Computed values

hydrogen transfer to the surface (Si2H6* → SiH3SiH2* + H*) on Si-terminated C54-TiSi2(111) with an initial F adatom density of 15.4 nm⁻², slab cell with a surface area of 1.36 nm²
functional: harmonic transition-state theory on RPBE//rev-vdW-DF2
remark: the layer has a lower arrangement that the search missed; the surface itself rearranges; counts from the reactant's rearranged layer; the top may be too high, as its layer is in a higher form than the reactant's; may include a further rebuilding of the surface
log10(sr) at 300 °C, with sr the reactive sticking coefficient without blocking by the layer: -25.4

a-InGaZnO (In:Ga:Zn = 4:1:1), In atom (bonded to 6 O; 3.23 Å from the defect) at an O vacancy with one H 3.7 Å away (charge -1; as H on metal; the missing O was bonded to 4 In; the metals nearest to the vacant site are Ga at 1.7 Å, In at 1.7 Å, In at 1.8 Å, In at 3.2 Å and Zn at 3.6 Å)
functional: DFT (r2SCAN)
remark: such values missed their lab check, which had only other elements; a learned potential made the glass; it may ionize in a larger cell; metals trap two of the electrons, and in HSE06 such forms are almost never as stable as charge +1
nuclear quadrupole interaction constant C_Q(¹¹⁵In): -184 MHz
quadrupole asymmetry parameter η: 0.40